We ran DFT-r2SCAN on the Va_{Cs}[0] defect in NiCs2Cl5 [I4mm] (32-atom host supercell) and found that its mean outward relaxation of the nearest neighbours around the defect is 0.068 angstrom and its largest displacement magnitude among host-lattice atoms is 0.146 angstrom.
We ran WC on the P_{O} defect (6-fold site) in ZrSr6O8 [Fm-3m] (12.5% P-doped) and found that its M_tot per cell is 1 Bohr magnetons and its largest atomic spin magnetic moment is 0.458 Bohr magnetons.